* NiCu2Zn (space group P4/mmm): r²SCAN total magnetic moment per atom 0.00 μ_B/atom
* HoInS2 (space group R-3m): r2SCAN+rVV10 (remark: 4f moments left out) total magnetic moment per atom 0.00 μ_B/atom
* Y3Zr4N8 (space group C2/m): r²SCAN total magnetic moment per atom 0.00 μ_B/atom
* Dy2InGe2 (space group P4/mbm): r²SCAN (remark: 4f moments left out) total magnetic moment per atom 0.00 μ_B/atom